1. Sc3PdAl3Si2 (#189): vdW-DF2 DOS within ~0.2 eV of EF 0.482 states/eV per atom
2. CaHfPt2 (P4/mmm): mBEEF DOS within ~0.2 eV of EF 0.506 states/eV per atom, mean Fermi velocity ⟨vF⟩ 5.881 10⁵ m/s
3. Pd5Hg (#65): DFT (LDA) DOS within ~0.2 eV of EF 1.193 states/eV per atom
4. hexagonal ZrO (P-62m), +3.6% shear strain between [0001] and [1-100]: DFT-PBEsol DOS within ~0.2 eV of EF 0.058 states/eV per atom, strain energy per atom 7.235 meV per atom, τ 5.090 GPa